Task: estimate the rev-vdW-DF2 result for a 4-atom Cu cluster on Si(100)-(2×1), with one NH2 and one H on each dimer, and every NH2 on the same side of the row (lowest form found, unreacted with the surface) (remark: the same calculation in r2SCAN+rVV10 missed its lab check; may include a change of the surface itself; an atom lies within the surface; includes a change of depth between the clusters; rests on an intact structure that is metastable against reacting with the surface).
Answer: reaction energy for dissociation into adsorbed fragments of 2 and 2 atoms 0.61 eV